monoclinic CaMgCo3O8 (Cm) / DFT-PBEsol / DOS within ~0.4 eV of E_F: 0.562 states/eV per atom / spin polarization ratio near the Fermi energy: -62.85 % / highest spin magnetic moment among all atomic sites: 0.736 μB / ΔH_mix relative to Ca2Co3O8 (C2/m) and Mg2Co3O8 (C2/m): 17.33 meV/atom
tetragonal HfV2WN2 (P4mm) / rSCAN / DOS within ~0.4 eV of E_F: 0.521 states/eV per atom
Hf6PdCu (C2/m) / r2SCAN+rVV10 / DOS within ~0.4 eV of E_F: 0.840 states/eV per atom
LaYNi2Ge4 (C2), Sb substituting for Ge (site 1 of 4), 1 in 16 / DFT-PBEsol / DOS within ~0.4 eV of E_F: 0.420 states/eV per atom
tetragonal MgAu6 (P4/mmm), Li atom occupying an Au lattice site (LiAu) (8-fold site), 1 in 24 / SCAN+rVV10 / DOS within ~0.4 eV of E_F: 0.265 states/eV per atom
tetragonal YRhAl5 (P4/mmm), neutral Al antisite on the Y site (AlY), 56-atom cell / HSE12 / DOS within ~0.4 eV of E_F: 0.225 states/eV per atom
tetragonal RhGa4Al (I4/mcm) / BEEF-vdW / DOS within ~0.4 eV of E_F: 0.385 states/eV per atom
Ti2AlC MAX phase, Sb atom occupying an Al lattice site (SbAl), 1 in 8 / hybrid DFT (HSE06) / DOS within ~0.4 eV of E_F: 0.268 states/eV per atom
Mn5Si3-type Ti5Si3 / DFT (LDA) / DOS within ~0.4 eV of E_F: 0.731 states/eV per atom
triclinic Nb4W3 (P1), neutral Nb-site vacancy (VNb) (site 2 of 4), 35-atom cell / HSE12 / DOS within ~0.4 eV of E_F: 0.640 states/eV per atom
ε-Fe5Al8 / WC / DOS within ~0.4 eV of E_F: 0.540 states/eV per atom / spin polarization ratio near the Fermi energy: -50.97 % / highest spin magnetic moment among all atomic sites: 1.793 μB
orthorhombic Sc4CSe3 (Cmmm) / WC / DOS within ~0.4 eV of E_F: 0.373 states/eV per atom